Relaxed structures from a DFT study of an O vacancy near the interface of nitrided SiO2 on Si(001)

They can include metastable forms and reference structures, such as a clean host or a free molecule. Learned potentials proposed many of the starting structures, and made any amorphous part.

A periodic cell (H5N9O78Si169, charge +1, net moment 1 μB), relaxed in r2SCAN:
261
Lattice="12.1738 0 0 0 12.1738 0 0.1774 0.0424 29.7856" pbc="T T T"
O 0.746 5.749 0.128
O 4.852 9.839 0.156
Si 1.595 0.273 0.339
O 7.206 2.553 0.308
Si 10.676 11.717 0.294
Si 8.748 3.039 0.509
Si 4.026 5.371 0.537
O 1.285 3.388 0.63
Si 10.762 7.852 0.558
Si 6.351 10.36 0.584
Si 5.767 1.893 0.654
Si 8.486 6.962 0.681
Si 3.401 9.276 0.697
Si 0.071 6.326 1.547
Si 9.786 1.256 1.713
Si 1.404 2.193 1.741
Si 10.929 9.859 1.771
Si 4.85 3.658 1.899
Si 8.604 4.946 1.872
Si 3.741 7.282 1.862
Si 7.338 8.618 1.864
Si 6.091 0.02 2.005
Si 2.405 10.931 1.957
Si 11.633 1.832 3.089
Si 10.55 5.427 3.077
Si 1.828 6.751 3.116
Si 8.021 0.613 3.199
Si 3.075 2.962 3.244
Si 6.734 4.313 3.188
Si 5.548 7.914 3.22
Si 9.153 9.268 3.211
Si 0.575 10.297 3.223
Si 4.226 11.632 3.295
Si 9.847 7.317 4.438
Si 12.197 0.019 4.528
Si 7.371 2.468 4.537
Si 11.049 3.642 4.52
Si 2.422 4.88 4.487
Si 6.141 6.102 4.592
Si 1.241 8.504 4.58
Si 4.893 9.749 4.569
Si 8.573 11.015 4.642
Si 3.691 1.242 4.691
Si 9.202 3.076 5.89
Si 0.653 4.274 5.912
Si 4.264 5.489 5.878
Si 8.016 6.721 5.864
Si 11.59 7.917 5.914
Si 3.075 9.133 5.925
Si 6.719 10.38 5.934
Si 1.826 0.617 5.953
Si 5.566 1.856 5.951
Si 10.417 11.605 5.955
Si 6.135 0.021 7.314
Si 9.796 1.264 7.292
Si 1.252 2.467 7.301
Si 4.909 3.691 7.282
Si 8.594 4.907 7.266
Si 12.213 6.102 7.283
Si 3.684 7.303 7.283
Si 7.37 8.534 7.259
Si 11.012 9.75 7.293
Si 2.465 10.957 7.294
Si 7.977 0.632 8.646
Si 6.746 4.317 8.627
Si 5.53 7.922 8.622
Si 9.176 9.152 8.645
Si 4.293 11.584 8.65
Si 11.609 1.868 8.666
Si 3.085 3.076 8.653
Si 10.4 5.519 8.653
Si 1.861 6.712 8.656
Si 0.661 10.34 8.667
Si 12.227 0.014 9.998
Si 3.678 1.24 10.001
Si 7.361 2.474 9.973
Si 11.022 3.708 10.015
Si 2.499 4.909 10.038
Si 6.147 6.13 10.028
Si 9.783 7.339 10.033
Si 4.897 9.742 10
Si 8.572 10.974 10.01
Si 1.255 8.519 10.05
Si 5.523 1.867 11.31
Si 9.184 3.105 11.335
Si 6.727 10.355 11.346
Si 1.864 0.619 11.379
Si 0.672 4.299 11.395
Si 4.323 5.555 11.413
Si 7.967 6.731 11.411
Si 11.594 7.939 11.424
Si 3.081 9.137 11.407
Si 10.413 11.573 11.356
Si 6.08 0.023 12.648
Si 9.832 1.272 12.639
Si 1.3 2.459 12.732
Si 4.982 3.693 12.692
Si 8.584 4.885 12.761
Si 12.211 6.104 12.778
Si 3.713 7.37 12.844
Si 7.341 8.566 12.763
Si 10.986 9.781 12.788
Si 2.42 10.955 12.763
Si 7.954 0.678 13.873
Si 3.184 3.075 14.031
Si 11.636 1.838 14.067
Si 6.767 4.271 14.131
Si 9.148 9.187 14.141
Si 4.269 11.572 14.055
Si 10.407 5.436 14.156
Si 1.831 6.746 14.165
Si 5.571 7.995 14.221
Si 0.605 10.376 14.209
Si 8.524 11.155 15.331
Si 3.755 1.248 15.39
Si 7.403 2.381 15.379
Si 2.526 4.856 15.392
Si 9.768 7.289 15.432
Si 12.178 0.073 15.55
Si 11.028 3.588 15.526
Si 6.169 6.067 15.522
Si 1.185 8.545 15.604
Si 4.968 9.905 15.574
Si 5.748 1.312 16.646
Si 10.104 0.042 16.721
Si 1.866 0.936 16.749
Si 9.338 2.455 16.727
Si 0.879 3.886 16.735
Si 6.618 11.257 16.73
Si 4.179 5.835 16.759
Si 7.913 6.968 16.817
Si 3.192 8.908 16.822
Si 11.391 8.094 16.897
O 3.708 7.373 17.038
H 10.795 9.46 16.95
O 7.267 8.506 17.06
O 1.389 2.42 17.294
H 5.575 1.888 18.008
O 0.735 4.901 17.997
O 2.35 12.173 18.007
O 8.957 3.264 18.153
O 4.283 5.201 18.259
N 9.961 11.388 18.269
O 0.423 10.515 18.36
N 7.194 10.844 18.389
N 3.019 9.511 18.458
Si 7.061 9.138 18.558
Si 1.961 10.819 18.818
Si 8.442 6.73 19.139
O 5.587 8.752 19.059
Si 8.478 11.718 19.139
Si 11.25 7.498 19.247
Si 11.216 10.611 19.208
O 8.186 1.146 19.349
O 8.17 8.339 19.453
Si 8.354 2.756 19.582
Si 0.884 5.251 19.57
Si 4.084 8.771 19.632
N 10.016 6.25 19.696
O 0.489 6.827 19.732
Si 3.853 5.624 19.777
O 7.298 5.899 19.894
O 3.72 7.229 19.969
N 11.008 9.05 20.044
O 6.913 3.353 20.064
O 2.384 4.996 20.097
O 11.926 4.383 20.342
O 1.953 11.052 20.414
O 11.369 11.725 20.396
O 8.782 11.193 20.647
Si 10.408 4.843 20.732
O 4.977 4.992 20.746
N 9.403 3.364 20.85
Si 6.591 4.782 20.832
O 4.055 9.672 20.983
Si 10.129 11.694 21.441
Si 2.913 10.62 21.641
Si 10.771 9.03 21.781
O 9.912 0.928 22.106
O 9.467 8.186 22.203
Si 9.357 2.412 22.34
O 10.492 5.38 22.281
O 3.451 12.002 22.279
O 10.516 10.503 22.435
O 12.073 8.47 22.567
O 2.174 9.758 22.776
O 5.832 0.532 23.047
O 7.883 2.197 23.029
Si 7.053 5.512 23.116
O 7.425 7.104 23.291
O 10.421 3.032 23.368
O 5.482 5.397 23.45
Si 4.294 0.368 23.531
O 0.453 4.485 23.603
Si 11.02 4.518 23.557
Si 8.694 8.074 23.63
Si 0.967 9.107 23.606
Si 6.993 1.195 23.966
O 2.942 5.215 24.002
O 3.867 1.827 24.131
O 7.912 4.692 24.252
O 8.339 9.546 24.269
O 7.883 12.164 24.527
Si 4.419 5.399 24.63
H 9.548 7.4 24.602
O 1.474 7.9 24.556
O 0.357 10.233 24.58
Si 1.607 4.648 24.711
O 4.129 11.457 24.725
O 10.408 5.036 24.956
Si 8.683 10.899 25.116
O 10.24 11.354 25.07
O 6.201 1.929 25.228
Si 4.649 2.459 25.434
O 4.573 6.785 25.446
O 1.874 3.287 25.534
O 4.693 4.079 25.537
Si 8.941 4.607 25.514
Si 11.626 10.873 25.736
O 5.306 9.409 25.826
O 1.156 5.663 25.866
Si 0.911 7.232 25.918
O 11.504 7.437 26.142
Si 4.327 10.679 26.108
O 9.009 3.122 26.173
Si 5.236 7.892 26.423
O 0.292 12.043 26.464
O 8.513 5.613 26.682
O 2.941 10.049 26.691
O 8.31 10.701 26.683
O 6.708 7.462 26.841
N 3.77 2.026 26.88
O 11.247 9.852 26.927
Si 2.287 2.914 27.054
O 1.642 7.831 27.214
O 9.224 8.121 27.194
O 4.853 11.736 27.24
Si 10.814 8.351 27.276
Si 8.115 6.975 27.423
O 10.783 1.526 27.464
Si 9.357 2.267 27.513
H 7.251 1.298 27.552
Si 12.215 0.846 27.728
O 1.153 1.995 27.709
O 4.242 7.973 27.705
Si 2.828 8.777 27.698
N 8.207 1.03 27.755
Si 4.196 0.83 28.031
O 2.335 4.219 28.042
Si 8.413 11.537 28.067
O 9.467 3.316 28.772
O 11.333 8.006 28.758
O 9.836 11.352 28.856
O 2.932 0.391 28.953
O 5.317 1.465 29.01
O 7.986 6.696 29.002
O 7.28 10.865 29.012
H 5.118 5.622 29.168
O 2.542 9.208 29.219
N 0.19 0.105 29.32
Si 2.087 4.678 29.59

A periodic cell (H5N9O78Si169), relaxed in r2SCAN:
261
Lattice="12.1738 0 0 0 12.1738 0 0.1774 0.0424 29.7856" pbc="T T T"
O 0.755 5.768 0.141
O 4.894 9.825 0.159
O 7.227 2.596 0.327
Si 10.716 11.731 0.328
Si 1.636 0.292 0.36
Si 4.044 5.376 0.55
Si 8.778 3.051 0.563
O 1.305 3.408 0.641
Si 10.778 7.883 0.588
Si 6.382 10.362 0.608
Si 5.793 1.909 0.661
Si 8.498 6.993 0.717
Si 3.445 9.255 0.7
Si 0.083 6.344 1.561
Si 9.803 1.257 1.737
Si 1.428 2.208 1.746
Si 10.954 9.876 1.805
Si 4.864 3.658 1.902
Si 8.621 4.966 1.889
Si 3.774 7.28 1.879
Si 7.366 8.64 1.904
Si 2.437 10.918 1.942
Si 6.111 0.031 2.002
Si 11.656 1.837 3.101
Si 10.568 5.44 3.094
Si 1.852 6.751 3.124
Si 8.036 0.609 3.216
Si 6.747 4.318 3.197
Si 5.574 7.911 3.243
Si 9.18 9.281 3.247
Si 0.612 10.297 3.234
Si 3.091 2.965 3.253
Si 4.248 11.628 3.292
Si 9.866 7.323 4.45
Si 0.048 0.017 4.526
Si 7.386 2.467 4.533
Si 11.062 3.643 4.522
Si 2.438 4.877 4.487
Si 6.157 6.097 4.602
Si 1.261 8.502 4.584
Si 4.909 9.751 4.569
Si 3.707 1.233 4.684
Si 8.588 11.021 4.661
Si 5.581 1.846 5.948
Si 9.215 3.069 5.892
Si 0.668 4.268 5.913
Si 4.277 5.479 5.882
Si 8.035 6.711 5.871
Si 11.612 7.912 5.921
Si 3.096 9.125 5.927
Si 6.734 10.367 5.943
Si 1.845 0.61 5.954
Si 10.441 11.603 5.959
Si 6.148 0.009 7.309
Si 9.811 1.257 7.288
Si 1.265 2.458 7.293
Si 4.919 3.677 7.275
Si 8.606 4.896 7.266
Si 0.051 6.091 7.278
Si 3.696 7.291 7.277
Si 7.383 8.519 7.26
Si 11.028 9.744 7.29
Si 2.479 10.946 7.288
Si 7.991 0.613 8.641
Si 3.097 3.057 8.647
Si 6.754 4.296 8.622
Si 1.875 6.694 8.649
Si 5.542 7.901 8.617
Si 9.194 9.131 8.642
Si 4.307 11.564 8.643
Si 11.624 1.856 8.66
Si 10.414 5.503 8.651
Si 0.677 10.327 8.664
Si 3.688 1.217 9.988
Si 7.366 2.451 9.966
Si 11.033 3.692 10.008
Si 2.506 4.888 10.027
Si 6.151 6.108 10.018
Si 9.802 7.317 10.033
Si 1.264 8.497 10.037
Si 4.902 9.716 9.99
Si 8.58 10.948 10
Si 0.065 12.175 9.987
Si 5.526 1.834 11.305
Si 9.193 3.079 11.319
Si 6.729 10.331 11.332
Si 10.426 11.54 11.336
Si 1.88 0.592 11.367
Si 0.683 4.274 11.387
Si 4.327 5.527 11.404
Si 7.971 6.707 11.394
Si 11.62 7.909 11.427
Si 3.085 9.104 11.395
Si 9.828 1.233 12.605
Si 6.067 12.158 12.643
Si 1.318 2.434 12.714
Si 4.983 3.663 12.681
Si 8.591 4.863 12.737
Si 7.343 8.539 12.744
Si 2.413 10.915 12.745
Si 12.242 6.07 12.788
Si 3.708 7.334 12.836
Si 11.003 9.754 12.778
Si 7.949 0.645 13.846
Si 11.647 1.774 14.007
Si 3.195 3.044 14.033
Si 4.246 11.517 14.047
Si 6.778 4.23 14.104
Si 10.409 5.419 14.126
Si 9.153 9.165 14.104
Si 1.863 6.69 14.202
Si 5.561 7.974 14.192
Si 0.622 10.326 14.214
Si 8.508 11.116 15.3
Si 3.724 1.198 15.368
Si 7.402 2.345 15.357
Si 11.04 3.536 15.42
Si 9.779 7.283 15.402
Si 12.17 0.03 15.529
Si 2.585 4.8 15.464
Si 6.215 6.052 15.477
Si 1.182 8.484 15.629
Si 4.929 9.84 15.576
Si 5.724 1.26 16.59
Si 9.382 2.402 16.633
Si 1.834 0.912 16.742
Si 0.837 3.842 16.676
Si 6.587 11.214 16.674
Si 10.089 12.173 16.683
Si 4.302 5.806 16.783
Si 7.92 7.002 16.765
Si 11.352 8.101 16.903
Si 3.174 8.821 16.861
H 10.794 9.483 16.887
O 7.206 8.505 17.039
O 3.699 7.273 17.181
O 1.353 2.399 17.299
O 0.553 4.915 17.872
H 5.513 1.774 17.966
O 2.312 12.139 17.997
O 9.083 3.236 18.057
N 9.906 11.376 18.243
O 4.648 5.233 18.439
O 0.364 10.505 18.402
N 7.122 10.835 18.355
Si 6.978 9.139 18.537
N 2.955 9.473 18.476
Si 1.909 10.804 18.831
O 5.507 8.713 19.036
Si 8.328 6.753 19.085
Si 8.412 11.719 19.087
O 8.109 1.157 19.242
Si 11.142 10.625 19.23
Si 11.105 7.533 19.264
Si 8.309 2.768 19.404
O 6.747 3.366 19.398
Si 0.668 5.233 19.446
O 8.067 8.343 19.45
Si 6.005 4.747 19.677
O 7.029 5.948 19.652
N 9.861 6.275 19.694
O 0.337 6.803 19.702
Si 4.028 8.783 19.657
O 2.226 4.977 19.874
Si 3.668 5.657 19.858
O 3.618 7.237 20.045
N 10.897 9.074 20.072
O 11.73 4.338 20.193
O 1.94 11.067 20.42
O 11.278 11.764 20.392
O 8.693 11.212 20.599
O 4.783 4.848 20.733
Si 10.244 4.859 20.71
N 9.181 3.41 20.759
O 4.038 9.689 20.989
Si 10.013 11.751 21.42
Si 2.889 10.631 21.661
Si 10.646 9.08 21.825
O 9.719 1.003 22.003
O 10.554 5.397 22.213
Si 9.182 2.496 22.282
O 9.349 8.248 22.267
O 3.446 11.994 22.307
O 10.407 10.581 22.432
O 11.982 8.554 22.577
O 2.139 9.728 22.747
O 7.749 2.295 23.02
O 5.835 0.495 23.107
O 10.327 3.072 23.246
Si 7.24 5.624 23.164
O 5.561 5.447 23.324
Si 10.995 4.519 23.515
Si 4.292 0.338 23.578
O 0.437 4.427 23.583
Si 0.907 9.154 23.607
O 7.374 7.269 23.716
Si 8.673 8.2 23.774
O 2.96 5.223 23.913
Si 6.963 1.256 24.002
O 3.85 1.794 24.158
O 8.373 9.722 24.309
Si 4.49 5.424 24.489
O 0.366 10.344 24.539
O 7.961 0.148 24.567
O 7.742 4.816 24.617
O 1.376 7.95 24.566
Si 1.633 4.653 24.651
H 9.701 7.647 24.659
O 4.119 11.399 24.738
O 10.381 5.047 24.9
O 10.295 11.496 25.117
Si 8.736 11.045 25.16
O 6.171 1.947 25.266
Si 4.631 2.5 25.431
O 4.677 4.111 25.444
O 4.592 6.802 25.354
O 1.907 3.317 25.523
Si 8.96 4.672 25.632
Si 11.668 10.942 25.746
O 1.155 5.673 25.789
Si 0.887 7.227 25.931
O 5.38 9.404 25.868
Si 4.368 10.652 26.135
O 11.494 7.4 26.245
O 9.09 3.167 26.26
Si 5.299 7.843 26.369
O 0.371 12.061 26.507
O 2.994 10 26.713
O 8.354 10.805 26.713
O 6.759 7.362 26.799
N 3.783 2.081 26.899
O 8.8 5.67 26.891
O 11.286 9.865 26.879
Si 2.296 2.964 27.055
O 1.685 7.786 27.205
O 4.856 11.763 27.232
O 9.219 8.227 27.286
Si 10.82 8.397 27.316
O 10.814 1.507 27.498
Si 8.165 7.013 27.479
Si 9.415 2.298 27.582
H 7.288 1.369 27.74
O 1.169 2.044 27.724
O 4.301 7.898 27.663
Si 2.893 8.703 27.691
Si 12.26 0.867 27.764
N 8.25 1.08 27.866
Si 4.219 0.866 28.028
O 2.329 4.272 28.041
Si 8.456 11.581 28.125
O 11.368 8.109 28.801
O 9.558 3.327 28.852
O 9.883 11.346 28.89
O 2.961 0.426 28.962
O 5.357 1.483 29.006
O 7.321 10.878 29.044
O 7.931 6.801 29.061
H 5.138 5.624 29.184
O 2.608 9.13 29.215
N 0.23 0.124 29.35
Si 2.098 4.703 29.599

A periodic cell (H5N9O78Si169, charge +1, net moment 1 μB), relaxed in r2SCAN:
261
Lattice="12.1738 0 0 0 12.1738 0 0.1774 0.0424 29.7856" pbc="T T T"
O 0.758 5.753 0.134
O 4.88 9.832 0.162
Si 1.62 0.272 0.344
O 7.223 2.563 0.317
Si 10.703 11.715 0.303
Si 8.767 3.04 0.523
Si 4.039 5.372 0.547
O 1.288 3.393 0.642
Si 10.78 7.858 0.558
Si 6.374 10.355 0.6
Si 5.788 1.892 0.665
Si 8.501 6.971 0.684
Si 3.428 9.269 0.697
Si 0.082 6.331 1.552
Si 9.801 1.254 1.718
Si 1.418 2.193 1.745
Si 10.945 9.86 1.78
Si 4.864 3.657 1.904
Si 8.617 4.953 1.875
Si 3.757 7.281 1.872
Si 7.356 8.617 1.879
Si 6.107 0.019 2.014
Si 2.422 10.923 1.955
Si 11.645 1.832 3.092
Si 10.561 5.433 3.081
Si 1.838 6.754 3.12
Si 8.034 0.615 3.205
Si 3.085 2.965 3.247
Si 6.746 4.317 3.19
Si 5.56 7.915 3.229
Si 9.168 9.272 3.22
Si 0.59 10.297 3.226
Si 4.237 11.632 3.296
Si 9.856 7.32 4.443
Si 0.032 0.019 4.528
Si 7.38 2.472 4.536
Si 11.056 3.644 4.519
Si 2.429 4.882 4.488
Si 6.149 6.102 4.598
Si 1.248 8.505 4.584
Si 4.9 9.752 4.571
Si 8.58 11.018 4.646
Si 3.697 1.243 4.689
Si 5.572 1.861 5.947
Si 9.209 3.082 5.888
Si 0.658 4.278 5.911
Si 4.269 5.492 5.88
Si 8.023 6.725 5.868
Si 11.596 7.921 5.917
Si 3.08 9.136 5.925
Si 6.724 10.384 5.934
Si 1.83 0.621 5.952
Si 10.422 11.611 5.953
Si 6.137 0.027 7.308
Si 9.801 1.27 7.287
Si 1.255 2.47 7.299
Si 4.91 3.692 7.28
Si 8.596 4.91 7.267
Si 12.214 6.103 7.282
Si 3.686 7.307 7.282
Si 7.37 8.539 7.259
Si 11.009 9.756 7.288
Si 2.464 10.961 7.29
Si 7.977 0.642 8.636
Si 6.745 4.323 8.625
Si 5.529 7.93 8.622
Si 9.174 9.16 8.643
Si 4.292 11.589 8.64
Si 11.611 1.875 8.663
Si 3.086 3.077 8.65
Si 10.4 5.522 8.654
Si 1.86 6.717 8.652
Si 0.652 10.353 8.658
Si 12.223 0.024 9.996
Si 3.674 1.237 9.995
Si 7.357 2.478 9.969
Si 11.019 3.71 10.016
Si 2.495 4.91 10.03
Si 6.138 6.135 10.024
Si 9.775 7.343 10.027
Si 1.238 8.531 10.031
Si 4.893 9.754 9.994
Si 8.571 10.989 10
Si 5.516 1.866 11.3
Si 9.178 3.106 11.334
Si 6.724 10.378 11.334
Si 1.862 0.621 11.378
Si 0.673 4.301 11.392
Si 4.312 5.561 11.408
Si 7.957 6.736 11.405
Si 11.583 7.948 11.413
Si 3.055 9.158 11.38
Si 10.404 11.592 11.352
Si 6.083 0.039 12.653
Si 9.822 1.281 12.652
Si 1.303 2.46 12.731
Si 4.969 3.687 12.678
Si 7.332 8.586 12.737
Si 8.571 4.886 12.752
Si 12.199 6.108 12.762
Si 3.664 7.392 12.803
Si 10.975 9.795 12.769
Si 2.412 10.959 12.767
Si 7.946 0.695 13.904
Si 3.182 3.079 14.038
Si 11.64 1.848 14.063
Si 6.749 4.259 14.113
Si 10.398 5.438 14.138
Si 5.513 8.048 14.143
Si 9.138 9.201 14.121
Si 4.267 11.589 14.051
Si 1.802 6.764 14.16
Si 0.583 10.38 14.205
Si 8.515 11.148 15.346
Si 3.759 1.252 15.404
Si 7.4 2.398 15.426
Si 2.5 4.87 15.379
Si 6.061 6.109 15.378
Si 9.753 7.297 15.395
Si 12.166 0.075 15.543
Si 11.037 3.604 15.518
Si 1.125 8.547 15.613
Si 4.948 9.916 15.567
Si 7.804 6.961 16.619
Si 10.1 0.033 16.73
Si 1.849 0.949 16.738
Si 5.751 1.289 16.679
Si 9.383 2.437 16.724
Si 4.144 5.88 16.718
Si 0.876 3.909 16.752
Si 3.147 8.945 16.8
Si 6.623 11.217 16.768
Si 11.331 8.06 16.935
O 3.661 7.409 17.009
H 10.735 9.426 17.02
O 7.343 8.469 17.111
O 1.377 2.432 17.277
O 2.301 0.037 18.021
H 5.556 1.858 18.04
O 0.787 4.891 18.044
O 8.055 6.089 17.976
O 9.158 3.185 18.195
O 4.305 5.268 18.22
N 9.951 11.422 18.303
N 3.001 9.571 18.428
O 0.394 10.509 18.384
N 7.215 10.791 18.43
Si 7.073 9.07 18.609
Si 1.928 10.852 18.823
O 5.551 8.74 18.997
Si 11.187 10.597 19.232
Si 8.46 11.739 19.174
Si 11.204 7.45 19.299
O 8.139 1.173 19.404
Si 8.322 6.539 19.536
Si 8.451 2.781 19.6
Si 0.958 5.267 19.612
O 8.039 8.181 19.585
Si 4.063 8.838 19.596
Si 3.93 5.737 19.739
O 0.484 6.826 19.744
N 10.013 6.216 19.865
O 3.639 7.318 19.929
O 7.086 3.609 19.951
O 2.488 5.046 20.114
N 10.955 9.026 20.058
O 12.023 4.389 20.415
O 1.945 11.082 20.419
O 11.359 11.685 20.44
O 5.235 5.339 20.613
Si 6.857 5.064 20.743
O 8.766 11.204 20.678
Si 10.496 4.806 20.826
N 9.492 3.321 20.91
O 4.078 9.744 20.945
Si 10.118 11.668 21.483
Si 2.923 10.657 21.634
Si 10.759 9.001 21.802
O 9.931 0.888 22.178
O 9.478 8.134 22.258
O 3.457 12.033 22.287
Si 9.402 2.383 22.398
O 10.552 5.329 22.375
O 10.479 10.463 22.468
O 12.095 8.478 22.556
O 2.201 9.764 22.758
O 5.851 0.544 23.056
O 7.91 2.201 23.056
Si 7.12 5.53 23.131
O 10.46 2.98 23.448
O 5.548 5.295 23.417
O 7.406 7.135 23.381
Si 4.312 0.385 23.539
O 0.509 4.428 23.636
Si 11.077 4.459 23.639
Si 0.99 9.121 23.592
Si 8.707 8.071 23.692
Si 7.013 1.197 23.984
O 3.001 5.192 23.987
O 3.893 1.841 24.149
O 7.989 4.717 24.269
O 8.372 9.551 24.304
O 1.495 7.917 24.547
O 7.898 12.161 24.542
Si 4.486 5.374 24.602
O 0.379 10.255 24.559
Si 1.674 4.636 24.72
H 9.556 7.385 24.66
O 4.148 11.467 24.725
O 10.48 4.989 25.039
Si 8.711 10.91 25.139
O 10.265 11.373 25.088
O 6.225 1.925 25.248
O 4.659 6.786 25.372
Si 4.678 2.463 25.455
O 1.932 3.287 25.559
O 4.733 4.084 25.559
Si 8.985 4.601 25.553
Si 11.657 10.88 25.733
O 5.34 9.416 25.805
O 1.225 5.675 25.853
Si 0.943 7.236 25.908
O 11.536 7.42 26.146
Si 4.359 10.681 26.102
O 9.01 3.111 26.201
Si 5.28 7.89 26.38
O 0.325 12.044 26.47
O 8.553 5.611 26.718
O 2.977 10.047 26.684
O 8.337 10.703 26.702
O 6.752 7.472 26.817
N 3.805 2.025 26.902
O 11.288 9.843 26.912
Si 2.323 2.911 27.079
O 1.665 7.841 27.206
O 9.261 8.123 27.205
O 4.885 11.731 27.241
Si 10.853 8.347 27.277
Si 8.144 6.984 27.43
O 10.809 1.523 27.471
Si 9.381 2.26 27.536
H 7.276 1.298 27.606
Si 12.242 0.844 27.736
O 1.181 1.993 27.722
O 4.271 7.946 27.653
Si 2.868 8.767 27.681
N 8.233 1.025 27.792
Si 4.228 0.82 28.041
O 2.36 4.219 28.062
Si 8.442 11.531 28.089
O 9.498 3.313 28.79
O 11.369 8.015 28.763
O 9.87 11.339 28.862
O 2.96 0.382 28.96
O 5.35 1.449 29.022
O 7.986 6.723 29.009
O 7.312 10.857 29.033
H 5.123 5.624 29.173
O 2.591 9.189 29.206
N 0.215 0.102 29.327
Si 2.099 4.681 29.606
